DFT results

We ran LAK on r2SCAN+rVV10 geometries on γ-InSe (R3m) with 3.12 at.% of the Se sublattice occupied by Br (5.3×10^20 cm^-3) (bulk layered crystal, neutral dopants (q = 0) in a periodic array, site coordinated by 3 In in the higher-z half of its layer, cell vectors fixed at the undoped r2SCAN+rVV10 lattice, site symmetry 3m, no spin-orbit interaction) (remark: the same calculation in HSE06 missed its lab check; another form is close in energy, and other methods may prefer it; the sampled k-points may miss some valleys) and found that its absorption-edge blueshift for the pristine host with as many added electrons and a uniform compensating background is 0.749 eV, its Drude effective mass of the pure host with as many conduction electrons on a homogeneous positive background is 0.352 m0 and its unscreened Drude plasma energy with the dopants replaced by jellium at the same free-electron density is 1.44 eV. When Zn2SnO4 (P4122) with 25% of the Sn sites occupied by Sb (3.1×10²¹ cm⁻³) (periodic dopants in the neutral charge state, lattice vectors of the r2SCAN-relaxed undoped host, spin-orbit effects omitted) is calculated with HSE06 on r2SCAN geometries (remark: this method missed its lab check), the optical bandgap increase with E_F raised rigidly in the undoped host bands to give the same electron count is 1.940 eV, the m*_opt (undoped host, rigid bands, same electron concentration) is 0.567 m0 and the unscreened plasma energy of the undoped host in the rigid-band approximation at the same electron concentration is 2.74 eV. When InSb (F-43m) with C on 3.12% of the Sb sites (4.5×10²⁰ cm⁻³) (periodic array of neutral dopants, at the undoped r2SCAN+rVV10 lattice, no spin-orbit coupling) is calculated with TASK on r2SCAN geometries (remark: the same calculation in HSE06 missed its lab check), the blue shift of the absorption edge is 0.136 eV, the hole effective mass from the plasma frequency is 0.376 m0 and the Drude plasma frequency is 1.28 eV. We ran LAK on r2SCAN+rVV10 geometries on R3m γ-InSe with 6.25% P_Se (P concentration 1.1×10²¹ cm⁻³) (bulk van der Waals crystal, ordered neutral dopants on the site next to 3 In in the layer's lower half along z, lattice fixed at undoped-host r2SCAN+rVV10 values, 3m site, without spin-orbit coupling) (remark: the same calculation in HSE06 missed its lab check; another form is close in energy, and other methods may prefer it) and found that its blue shift of the absorption edge is 0.615 eV. We ran TASK on r2SCAN geometries on F-43m InSb containing 9.0×10²⁰ cm⁻³ of Si_In defects (6.25% of In sites) (neutral dopants in a periodic supercell, lattice constants fixed at the undoped r2SCAN+rVV10 values, without SOC) (remark: the same calculation in HSE06 missed its lab check) and found that its optical bandgap increase with E_F raised rigidly in the undoped host bands to give the same electron count is 1.219 eV, its m*_opt (undoped host, rigid bands, same electron concentration) is 0.215 m0 and its unscreened plasma energy of the undoped host in the rigid-band approximation at the same electron concentration is 2.40 eV. We ran HSE06 on r2SCAN geometries on ZnTe (F-43m) with Li on 6.25% of the Zn sites (1.1×10²¹ cm⁻³) (periodic array of neutral dopants, at the undoped r2SCAN+rVV10 lattice, no spin-orbit coupling) (remark: this method missed its lab check) and found that its ΔE_BM (pristine host, rigid-band model, equal hole density) is 0.465 eV, its optical effective mass of the undoped host at the same hole concentration in the rigid-band approximation is 0.533 m0 and its unscreened ħω_p (undoped host, rigid bands, same hole concentration) is 1.70 eV. We ran TASK on r2SCAN geometries on Ga_Zn-doped Zn2SnO4 (P4122) at 3.12% Zn-site occupancy, 7.7×10²⁰ cm⁻³ (periodically repeated neutral dopants, site with 6 O neighbors and point symmetry 2, r2SCAN lattice constants of the pristine host, no SOC) (remark: the same calculation in HSE06 missed its lab check; another form is close in energy, and other methods may prefer it) and found that its optical bandgap increase with E_F raised rigidly in the undoped host bands to give the same electron count is 0.881 eV, its m*_opt (undoped host, rigid bands, same electron concentration) is 0.416 m0 and its unscreened plasma energy of the undoped host in the rigid-band approximation at the same electron concentration is 1.60 eV. When GaSb (F-43m) with Be on 3.12% of the Ga sites (5.5×10²⁰ cm⁻³) (periodic array of neutral dopants, at the undoped r2SCAN+rVV10 lattice, no spin-orbit coupling) is calculated with TASK on r2SCAN geometries (remark: the same calculation in HSE06 missed its lab check), the ΔE_BM (pristine host, rigid-band model, equal hole density) is 0.504 eV, the optical effective mass of the undoped host at the same hole concentration in the rigid-band approximation is 0.306 m0 and the unscreened ħω_p (undoped host, rigid bands, same hole concentration) is 1.57 eV. When carbon-doped GaAlAs2 (P-4m2) containing 6.8×10²⁰ cm⁻³ of substitutional C_As (3.12% of that sublattice) (ordered alloy phase, periodic dopants in the neutral charge state, undoped r2SCAN lattice vectors, spin-orbit effects omitted) is calculated with r2SCAN meta-GGA (remark: the same calculation in HSE06 missed its lab check), the ΔE_BM (pristine host, rigid-band model, equal hole density) is 0.266 eV, the optical effective mass of the undoped host at the same hole concentration in the rigid-band approximation is 0.484 m0 and the unscreened ħω_p (undoped host, rigid bands, same hole concentration) is 1.40 eV. When Zr_Zn-doped Zn2SnO4 (P4122) at 3.12% Zn-site occupancy, 7.7×10²⁰ cm⁻³ (periodically repeated neutral dopants, site with 6 O neighbors and point symmetry 2, r2SCAN lattice constants of the pristine host, no SOC) is calculated with TASK on r2SCAN geometries (remark: the same calculation in HSE06 missed its lab check; another form is close in energy, and other methods may prefer it), the optical bandgap increase with E_F raised rigidly in the undoped host bands to give the same electron count is 1.284 eV, the m*_opt (undoped host, rigid bands, same electron concentration) is 0.487 m0 and the unscreened plasma energy of the undoped host in the rigid-band approximation at the same electron concentration is 2.09 eV. We ran r2SCAN meta-GGA on Cl-doped wurtzite CdSe (P6₃mc) with Cl on 1.39% of the Se sites (2.4×10²⁰ cm⁻³) (neutral dopants in a periodic supercell, lattice constants fixed at the undoped r2SCAN+rVV10 values, without SOC) (remark: the same calculation in HSE06 missed its lab check) and found that its optical bandgap increase with E_F raised rigidly in the undoped host bands to give the same electron count is 0.905 eV, its m*_opt (undoped host, rigid bands, same electron concentration) is 0.260 m0 and its unscreened plasma energy of the undoped host in the rigid-band approximation at the same electron concentration is 1.14 eV.